{"compound": "SrCaGe2N4", "space_group": "I-4", "method": "r2SCAN meta-GGA", "volume [Å³/atom]": 14}